Computed values

Formula  Space group  System  Method  Result
rock-salt TiC  -  +1.5% uniaxial strain along [001]  AM05  density of states within about 0.2 eV of the Fermi level 0.151 states/eV per atom; mean Fermi velocity 5.578 10⁵ m/s; Drude plasma energy (mean over directions) 3.595 eV; Drude plasma energy (in the basal plane) 3.595 eV; Drude plasma energy (along c) 3.594 eV; resistivity times mean free path, ρλ (mean over directions) 23.23 10⁻¹⁶ Ω m²
CoRuHfSc  F-43m  -  HSE06  density of states within about 0.2 eV of the Fermi level 0.206 states/eV per atom; mean Fermi velocity 3.953 10⁵ m/s
Sc2IrAg  Fm-3m  -  r²SCAN  density of states within about 0.2 eV of the Fermi level 0.552 states/eV per atom; mean Fermi velocity 5.068 10⁵ m/s; Drude plasma energy (mean over directions) 4.580 eV; resistivity times mean free path, ρλ (mean over directions) 12.96 10⁻¹⁶ Ω m²
Ga2AlPBi2  I-4m2  -  BLYP  density of states within about 0.2 eV of the Fermi level 0.050 states/eV per atom
Rh2PtIn  P4/mmm  -  N12  density of states within about 0.2 eV of the Fermi level 0.822 states/eV per atom; mean Fermi velocity 4.076 10⁵ m/s
TiNiCo4  F-43m  -  optB88-vdW  density of states within about 0.2 eV of the Fermi level 1.616 states/eV per atom; spin polarisation near the Fermi level -70.53 %; largest spin moment on one atom 1.334 μB
InPt2Mg  I4/mmm  -1.5% biaxial strain in the (001) plane  r2SCAN-L  density of states within about 0.2 eV of the Fermi level 0.228 states/eV per atom; mean Fermi velocity 10.79 10⁵ m/s; energy relative to the unstrained cell 4.870 meV/atom; mean in-plane stress, positive in tension -3.122 GPa
TaRuAl  P-62m  -  vdW-DF-cx  density of states within about 0.2 eV of the Fermi level 0.514 states/eV per atom
ZnRh2TiLa  I-4m2  on the lattice of LaTiPt2Zn  OFR2  density of states within about 0.2 eV of the Fermi level 0.699 states/eV per atom
Si3CSn2  Imm2  -  SCAN  density of states within about 0.2 eV of the Fermi level 0.120 states/eV per atom
In2Se  P-3m1  -1.5% biaxial strain in the (11-20) plane  HSE06  density of states within about 0.2 eV of the Fermi level 0.264 states/eV per atom; mean Fermi velocity 8.670 10⁵ m/s; energy relative to the unstrained cell 2.554 meV/atom; mean in-plane stress, positive in tension -1.006 GPa
Sn2Co  I4/mcm  -3% uniaxial strain along [110]  SG4  density of states within about 0.2 eV of the Fermi level 0.497 states/eV per atom; energy relative to the unstrained cell 10.57 meV/atom; uniaxial stress, positive in tension -6.194 GPa
RhMn2B2  Cmmm  +1.5% shear strain between [010] and [001]  HSE12s  density of states within about 0.2 eV of the Fermi level 0.222 states/eV per atom; spin polarisation near the Fermi level 9.11 %; largest spin moment on one atom 4.143 μB
MoZr2C2N  P-3m1  -  r²SCAN  density of states within about 0.2 eV of the Fermi level 0.314 states/eV per atom; Drude plasma energy (mean over directions) 3.628 eV; Drude plasma energy (in the basal plane) 4.110 eV; Drude plasma energy (along c) 2.386 eV; resistivity times mean free path, ρλ (mean over directions) 16.49 10⁻¹⁶ Ω m²; resistivity times mean free path, ρλ (in the basal plane) 13.24 10⁻¹⁶ Ω m²
cubic BaFeO3  Pm-3m  +2.4% biaxial strain in the (111) plane  r2SCAN+SOC  density of states within about 0.2 eV of the Fermi level 0.160 states/eV per atom; largest spin moment on one atom 3.491 μB; largest orbital moment on one atom, in size 0.015 μB
Ti6O  P-31m  -  optB86b-vdW+U  density of states within about 0.2 eV of the Fermi level 0.732 states/eV per atom